{"compound": "IrFe₈", "space_group": "I4/mmm, #139", "method": "DFT (PBEsol)", "remark": "doubtful", "magnetization M [μB/atom]": 0.02}
{"compound": "InSnCrF6", "space_group": "P3", "system": "sheet, 2 layers", "method": "HSEsol", "magnetization M [μB/atom]": 0.33}
{"compound": "MnFe₇(100) slab", "space_group": "I4/mmm, #139", "system": "thickness t = 5.9 Å", "method": "hybrid DFT (HSE06)", "magnetization M [μB/atom]": 2.99}
{"compound": "Rh₂Pd₁₃(010) slab", "space_group": "P1̄, #2", "system": "thickness t = 11.6 Å", "method": "hybrid DFT (HSE06)", "magnetization M [μB/atom]": 0.60}
{"compound": "Co7Pt6", "space_group": "R-3m", "system": "(10-11) surface, 4.0 Å film", "method": "DFT (r2SCAN)", "magnetization M [μB/atom]": 1.29}
{"compound": "Ni₅Ge(100) slab", "space_group": "Cmmm, #65", "system": "thickness t = 7.1 Å", "method": "v2-sregTM", "magnetization M [μB/atom]": 0.29}
{"compound": "BaPbVO₄", "space_group": "Cmcm, #63", "method": "optPBE-vdW", "magnetization M [μB/atom]": 0.12}
{"compound": "cupric sulfate(101) slab", "space_group": "P4̄2c, #112", "system": "thickness t = 7.9 Å", "method": "DFT (r2SCAN)", "magnetization M [μB/atom]": 0.17}
{"compound": "MgLaYAl", "system": "(110) film, about 8 Å thick, with Ce for the outermost La", "method": "MVS", "magnetization M [μB/atom]": 0.37}
{"compound": "RuIrCo₃", "system": "(010) film, ~7 Å thick, indexed on the ordered crystal's axes, outermost Co replaced by Mn", "method": "DFT (PBEsol)", "remark": "doubtful", "magnetization M [μB/atom]": 0.61}
{"compound": "Ti₂Ag₃", "space_group": "I4/mmm, #139", "method": "hybrid DFT (HSE06)", "magnetization M [μB/atom]": 0.48}
{"compound": "chromium diarsenide(100) slab", "space_group": "C2/m, #12", "system": "thickness t = 7.6 Å", "method": "DFT (r2SCAN)", "magnetization M [μB/atom]": 0.52}
{"compound": "Cr₂As(100) slab", "space_group": "P4/nmm, #129", "system": "thickness t = 7.0 Å", "method": "DFT (PBEsol)", "magnetization M [μB/atom]": 0.79}
{"compound": "KGdS2", "space_group": "R-3m", "method": "DFT (LDA)", "magnetization M [μB/atom]": 1.75}
{"compound": "CrWN₂", "space_group": "R3m, #160", "method": "DFT (PBEsol)", "remark": "not the ground state", "magnetization M [μB/atom]": 0.35}
{"compound": "BaRuV2O8", "space_group": "P-3m1", "system": "(10-10) surface, 14.3 Å film", "method": "hybrid DFT (HSE06)", "magnetization M [μB/atom]": 0.19}
{"compound": "Co₅Ni(101̄0) slab", "space_group": "P6̄2m, #189", "system": "thickness t = 11.1 Å", "method": "hybrid DFT (HSE06)", "remark": "doubtful: the run may have ended in a false, metastable or unconverged electronic or spin state", "magnetization M [μB/atom]": 1.76}
{"compound": "Mn₂AuC(112̄0) slab", "space_group": "R3̄m, #166", "system": "thickness t = 5.8 Å", "method": "DFT (r2SCAN)", "magnetization M [μB/atom]": 1.64}
{"compound": "TlAgMnSnBr₆", "space_group": "R3, #146", "method": "DD-r²SCANH", "magnetization M [μB/atom]": 0.50}
{"compound": "Co2CrS4", "space_group": "P-42m", "method": "rVV10", "magnetization M [μB/atom]": 0.26}
{"compound": "NbVAu10", "space_group": "C2/m", "method": "DFT (LDA)", "remark": "not the ground state", "magnetization M [μB/atom]": 0.20}
{"compound": "CrPt5", "space_group": "Cmmm", "system": "(010) surface, 11.7 Å film", "method": "DFT (PBEsol)", "magnetization M [μB/atom]": 0.42}
{"compound": "FeAu₄", "system": "(101) film, slab thickness ca. 8 Å, Miller indices {551} in the underlying cubic lattice, Ag substitution at the outermost Au positions", "method": "DFT (PBEsol)", "magnetization M [μB/atom]": 0.61}
{"compound": "Fe₂CoNi₃(112̄0) slab", "space_group": "P3̄m1, #164", "system": "thickness t = 3.7 Å", "method": "PBEsol+SOC", "magnetization M [μB/atom]": 1.60}